Computed values

one N2 molecule on free-standing monolayer 1H-MoS2 with one Mo vacancy | HSE06-D3(BJ) on r2SCAN+rVV10 geometries (remark: r2SCAN+rVV10 missed its lab check on the few such cases measured; the gas bonds to the opening on its way, and may stay there; partly strain, at r2SCAN+rVV10's lattice constant) | saddle-point energy for passage through the sheet, referenced to the gas phase: 3.11 eV | permeation barrier from the physisorbed state: 3.25 eV
single H2S molecule on freestanding graphene with a pore formed by removing one six-carbon ring and substituting N for the 6 edge atoms | RPBE-D3(0) on r2SCAN+rVV10 geometries (remark: r2SCAN+rVV10 missed its lab check on the few such cases measured; the molecule can also react with the sheet; partly strain, at r2SCAN+rVV10's lattice constant) | saddle-point energy for passage through the sheet, referenced to the gas phase: 0.93 eV
free-standing porous h-BN monolayer (one six-atom ring missing, 6 edge atoms capped with one H each) interacting with a single H2 molecule | HSE06-D3(BJ) on r2SCAN+rVV10 geometries (remark: r2SCAN+rVV10 missed its lab check on the few such cases measured; partly strain, at r2SCAN+rVV10's lattice constant) | saddle-point energy for passage through the sheet, referenced to the gas phase: 0.66 eV | permeation barrier from the physisorbed state: 0.71 eV
one Ne atom on free-standing graphene with a divacancy | r2SCAN+rVV10 (remark: r2SCAN+rVV10 missed its lab check on the few such cases measured) | saddle-point energy for passage through the sheet, referenced to the gas phase: 5.75 eV | ΔE_ads in the physisorption well (negative when bound): -0.065 eV | permeation barrier from the physisorbed state: 5.81 eV